DFT results

r2SCAN+rVV10 predicts that Ta_3 on TiN(111):NH, with NH in all sites of the next N layer (lowest-energy isomer located, incl. any surface reaction) (remark: it reacts with the surface, and a lower structure may well be missing; an idealized termination) has a Bader net charge on the supported cluster (positive = electron-deficient) of 6.27 e, a m_s of the cluster (Hirshfeld, net) of 0.0 Bohr magnetons and an adhesion energy from a single-point free-cluster reference at the supported geometry (positive if bound) of 20.59 eV.